Computed values

DFT-r2SCAN gives YZr2N3 (P-3m1) a mean net atomic charge of Y from Bader analysis of 1.82 e, a mean net atomic charge of Zr from Bader analysis of 2.04 e and a mean net atomic charge of N from Bader analysis of -1.97 e.
r²SCAN+rVV10 gives AuSiTe (Pnma) a mean net atomic charge of Au from Bader analysis of -0.61 e, a mean net atomic charge of Si from Bader analysis of 1.07 e and a mean net atomic charge of Te from Bader analysis of -0.45 e.